Simulation summary

## Sr2N (space group R-3m), (11-20) surface, 3.8 Å film
LDA results
remark: doubtful
mean density of states in a window of roughly ±0.2 eV centred on EF: 0.231 states/eV per atom

## ordered PtSe₀.₅Te₁.₅ (space group Cm), (010) slab, 8.0 Å thick layer
MACE-MPA-0 (machine-learned potential) results
E_surf: 0.70 J/m²